Simulation summary

HSE06 on r2SCAN geometries predicts that an O atom (bonded to 1 In and 3 Zn; 2.89 Å from the defect) at an O vacancy holding one H (charge -1; as H on metal; the missing O was bonded to 1 Ga and 3 Zn; nearest metals Zn at 2.0 Å, Ga at 2.0 Å, In at 2.1 Å, Zn at 2.8 Å and Ga at 2.9 Å) in non-crystalline InGaZnO4 formed by cooling at 3 kelvin per picosecond (remark: such values missed their lab check; a learned potential made the glass; metals trap two of the electrons, and in HSE06 such forms are almost never as stable as charge +1) has a quadrupole coupling C_Q of ¹⁷O of 1.51 MHz.
ωB97M-V//r2SCAN+rVV10 predicts that SiHMe3 adsorbed on dried amorphous SiO2, with strained, exposed Si and 1.4 free OH per nm² (coverage 0.69 per nm², reacted: split into SiC3H9 (on O) and H (on Si), 1 Si-H bond opened) (remark: the same calculation in r2SCAN+rVV10 missed its lab check; one small patch, and a learned potential made the glass; the surface is metastable, as it has a lower form; other products may be lower) has a reactive adsorption energy from the gas (negative if exothermic) of -3.14 eV.